- Mg₂GaAl₂ (P2/m): HSE06 hybrid DFT electronic density of states near the Fermi level (within about 0.2 eV) 0.344 states/eV per atom
- PtPd₆Au₂ (C2/m): r2SCAN meta-GGA electronic density of states near the Fermi level (within about 0.2 eV) 1.446 states/eV per atom
- MgNi₂Si₂, thin film exposing the (100) face, thickness t ≈ 11 Å (ordered-cell indices), Cd substitution at the outermost Mg sites: r2SCAN meta-GGA electronic density of states near the Fermi level (within about 0.2 eV) 0.419 states/eV per atom
- Y5Ru4Ni (P4/mmm), (101) surface, 6.6 Å film: r2SCAN+rVV10 electronic density of states near the Fermi level (within about 0.2 eV) 0.865 states/eV per atom
- Nb₂V₂C₃ (C2/m), (0 0 1) slab, 10.0 Å thick layer: SOGGA electronic density of states near the Fermi level (within about 0.2 eV) 0.547 states/eV per atom
- NbAu₂Zn₃ (P4/mmm): HISS electronic density of states near the Fermi level (within about 0.2 eV) 0.337 states/eV per atom
- Ti₆Ir₅ (Cmmm), (0 1 0) slab, 19.0 Å thick layer: DFT (PBEsol) electronic density of states near the Fermi level (within about 0.2 eV) 0.761 states/eV per atom
- Y5Bi4Se (I4/m), (110) surface, 20.6 Å film: vdW-DF2 electronic density of states near the Fermi level (within about 0.2 eV) 0.324 states/eV per atom
- Sc3NiCu2 (Cmmm): DFT-LDA electronic density of states near the Fermi level (within about 0.2 eV) 0.737 states/eV per atom
- Co₄Pt₅Zn (P4/mmm), (1 1 0) slab, 7.6 Å thick layer: r2SCAN+rVV10 electronic density of states near the Fermi level (within about 0.2 eV) 0.737 states/eV per atom, spin polarization ratio near the Fermi energy -46.16 %, maximum site-projected spin moment 2.269 Bohr magnetons
- WSnS₂Se₂ (Cm), 2D sheet, 3 layers thick: HISS electronic density of states near the Fermi level (within about 0.2 eV) 0.246 states/eV per atom
- NbSn₂ (I4/mcm), (1 0 1) slab, 10.8 Å thick layer: DFT (PBEsol) electronic density of states near the Fermi level (within about 0.2 eV) 0.675 states/eV per atom
- Au₄Ag₃Sn₂ (C2/m): MS1 electronic density of states near the Fermi level (within about 0.2 eV) 0.242 states/eV per atom
- Au₈Ag₃Al₂ (Cmmm), (0 1 0) slab, 7.5 Å thick layer: r2SCAN meta-GGA electronic density of states near the Fermi level (within about 0.2 eV) 0.227 states/eV per atom
- Ge2SbTe4 (C2/m): OFR2 electronic density of states near the Fermi level (within about 0.2 eV) 0.426 states/eV per atom
- La₂Rh₂In (P4/mbm): DFT (PBEsol) (remark: doubtful) electronic density of states near the Fermi level (within about 0.2 eV) 0.581 states/eV per atom
- NiZrP₂ (P4/nmm), (1 0 0) slab, 5.4 Å thick layer: AM05 electronic density of states near the Fermi level (within about 0.2 eV) 0.627 states/eV per atom
- MgNi₂Al (Fm3̄m), (1 1 0) slab, 8.3 Å thick layer: HISS electronic density of states near the Fermi level (within about 0.2 eV) 0.334 states/eV per atom
- Ta₃V₂Mo₃ (Immm): HSE12s electronic density of states near the Fermi level (within about 0.2 eV) 0.664 states/eV per atom
- Mg₄Pt₂Ga₃, thin film exposing the (100) face, thickness t ≈ 14 Å (ordered-cell indices), In substitution at the outermost Mg sites: DFT (PBEsol) electronic density of states near the Fermi level (within about 0.2 eV) 0.280 states/eV per atom
- SrRh₂Sn₂ (I4/mmm), (1 0 1) slab, 12.3 Å thick layer: HSE06 hybrid DFT electronic density of states near the Fermi level (within about 0.2 eV) 0.479 states/eV per atom
- Y₂ScAu₂ (P4/mbm), (1 0 1) slab, 11.8 Å thick layer: r2SCAN+SOC electronic density of states near the Fermi level (within about 0.2 eV) 1.189 states/eV per atom
- SrCaAuAl (Amm2), (0 1 0) slab, 4.4 Å thick layer: BLYP (remark: doubtful) electronic density of states near the Fermi level (within about 0.2 eV) 0.803 states/eV per atom
- Ti5In2Sb (I4/mmm), (100) surface, 10.4 Å film: HSE12s electronic density of states near the Fermi level (within about 0.2 eV) 0.645 states/eV per atom